DFT results

wurtzite aluminium nitride (P63mc), C incorporated on the N sublattice (C_N), charge 0, spin 1/2, about Cs symmetry, nucleus: Al with 3 N at 1.87 to 1.92 Å and 1 C at 1.95 Å, 1.95 Å from the atom with the most spin, mean of 2 alike; HSE; quadrupole coupling constant CQ(²⁷Al) 4.06 MHz; EFG asymmetry (Vxx − Vyy)/Vzz 0.30; atomic spin population (Voronoi partitioning) 0.021 electrons; PAW-sphere p spin population of the atom 0.007 electrons; Nd↑ − Nd↓ in the atom's PAW sphere 0.007 electrons
sapphire (aluminium oxide), missing O atom next to F incorporated on the O sublattice (v_O–F_O), charge 0, spin 1/2, about C1 symmetry, nucleus: Al with 4 O at 1.84 to 1.97 Å and 1 F at 2.07 Å, 2.62 Å from the atom with the most spin; PBEsol on HSE06 geometries (remark: the sign means little, as η is near 1); quadrupole coupling constant CQ(²⁷Al) -10.1 MHz